DFT results

Q: What does r2SCAN meta-GGA give for Nb6VSn (Pm-3)?
A: The nearest-neighbour Nb–Nb distance is 2.51 Å, the minimum Nb–V interatomic distance is 2.90 Å and the minimum Nb–Sn interatomic distance is 2.95 Å.

Task: estimate the r2SCAN meta-GGA result for As3C3Nb2Zr4 (C2/c, no. 15).
Answer: minimum Nb–C interatomic distance 2.26 Å, minimum Zr–C interatomic distance 2.35 Å and minimum Nb–As interatomic distance 2.71 Å